1. Sr3Cu4Al2 (C2/m), Y substituting for Sr (15-fold site), 1 in 9: hybrid DFT (HSE06) substitution energy -0.37 eV
2. MgCdSSe (P3m1): DD-r2SCANH calculated widest gap near the Fermi level 2.949 eV, calculated gap between filled and empty levels 2.949 eV
3. A15 Ta3Sn: vdW-DF3-opt2 density of states within about 0.4 eV of the Fermi level 1.021 states/eV per atom
4. ZnAl2O4 spinel (Fd-3m), P substituting for Zn, 1 in 8: DFT-PBEsol calculated gap between filled and empty levels 0.910 eV
5. FeCoPt4Ni4(110) surface (P4mm), 7.5 Å slab: hybrid DFT (HSE06) density of states within about 0.2 eV of the Fermi level 0.332 states/eV per atom, spin polarisation near the Fermi level -26.97 %, largest spin moment on one atom 3.457 μB
6. Hf2TiVN4(11-20) surface (R-3m), 6.2 Å slab: DFT-PBEsol mean distance to the nearest neighbour 2.026 Å, distance between the film's outermost nuclei 4.546 Å, shortest distance between two atoms 1.922 Å
7. Zn3CoF8 (C2/m): LDA+U net magnetic moment 0.25 μB/atom
8. GdCuO2 (R-3m): rigid-ion Morse (force field) (remark: doubtful: it relaxed to a cell whose proportions differ from the given one's by over 8%; without LO-TO splitting) highest zone-center phonon frequency 718 cm-1
9. MgCdS2(11-20) surface (R3m), 6.1 Å slab: DFT-PBEsol electron affinity 3.67 eV
10. ScIn2Al2N5 (Cm): PET-MAD-S 1.6+D3(BJ) (machine-learned potential) formation energy -1.06 eV/atom
11. Mg2RhSi (P63/mmc), (10-10) surface, 3.6 Å film: r2SCAN+SOC calculated band gap 0.00 eV
12. La3InGa (Fmmm): DFT (r2SCAN) volume 30.4 Å³/atom
13. HgAsP (R3m), (11-20) surface, 3.5 Å film: optB88-vdW work function 4.48 eV
14. Rb2LaOsO6 (Fm-3m), Zr substituting for La, 1 in 4: AM05 density of states within about 0.4 eV of the Fermi level 0.477 states/eV per atom
15. SrBiAs (Cmcm), neutral As-on-Bi antisite, 30-atom cell, from the pure elements: vdW-DF3-opt1 (remark: doubtful: it includes the strain energy of another functional's geometry) formation energy 0.10 eV
16. ε-indium(III) sulfide, Co atom occupying an In lattice site, sublattice concentration 1/12: GW (G0W0@r2SCAN) calculated widest gap near the Fermi level 1.443 eV, calculated gap between filled and empty levels 1.443 eV; vs expt.: undoped In2S3 (β, I41/amd): band gap = 2.1 eV (indirect)